| Crystal | Space group | Case | Method | Calculated energy of the lowest unoccupied state relative to the highest occupied state [eV] |
|---|---|---|---|---|
| W₃MoS₄Se₄ | Cm, No. 8 | Cl substituting for Se (site 4 of 4), 25% Cl | GFN1-xTB (tight binding) | 0.000 |